Simulation summary

When KHg(BC3N3)(CN) [P2_1/c, no. 14] is calculated with DFT (r2SCAN), the energy of formation is 0.04 eV/atom.